Calculated properties

Task: estimate the WC result for double perovskite NaBa2O6I.
Answer: theoretical bandgap 1.60 eV

Task: estimate the r²SCAN result for PtAu5 (010) [Cmmm, no. 65] (17.9 Å film) (remark: doubtful: the k-mesh, or the interpolation on it, may be too coarse).
Answer: WF 5.12 eV

Q: What does optPBE-vdW give for Sr5Ca3Ni2S12 [R32, no. 155] (remark: doubtful: it includes the strain energy of another functional's geometry)?
A: The mixing enthalpy with respect to R-3c Ca4NiS6 and R-3c Sr4NiS6 is 20.38 meV atom⁻¹.

Q: What does HSE give for Cu2Ge3O8 (100) [C2/m, no. 12] (4.8 Å film) (remark: not the ground state)?
A: The specific surface energy is 0.56 J m⁻².

Task: estimate the HSE result for HgSnBi2 (110) [Fm-3m, no. 225] (10.8 Å film).
Answer: theoretical bandgap 0.00 eV

Q: What does GGA-PBEsol give for Bi3PS3 [P21/m] (remark: doubtful: the gap is so narrow that the bands may be inverted)?
A: The electron effective mass is 0.09 m_0.

Q: What does PET-MAD-S 1.6 (machine-learned potential) give for an Al_{Ge} center (site 2 of 5) in Ge5Si [P2_1, no. 4] (1 in 20)?
A: The ΔE_sub is 0.23 eV.

Q: What does r2SCAN+SOC give for the (110) surface of Cs2KRhCl6 [Fm-3m] (11.2 Å film) (remark: doubtful: it includes the strain energy of another functional's geometry)?
A: The specific surface energy is 0.24 J m⁻².

Q: What does r2SCAN+rVV10 give for Y2Ga3Al3 (10-11) [R-3m, no. 166] (10.4 Å film)?
A: The DOS within ~0.2 eV of EF is 0.410 states/eV per atom.

Q: What does HSE give for CsInBr2 (001) [C2/c, no. 15] (6.7 Å film)?
A: The valence band maximum below the vacuum level is 4.73 eV.

Q: What does PET-OMat-S (machine-learned potential) give for Sc2AsSb (110) [P4/mmm, no. 123] (8.4 Å film)?
A: The specific surface energy is 0.52 J m⁻².

Q: What does HSE give for a neutral V_{Se} center (site 2 of 4) in MgPb7Se8 [P-1, no. 2] (32-atom cell, from the pure elements) (remark: doubtful: it includes the strain energy of another functional's geometry)?
A: The energy of formation is 2.40 eV.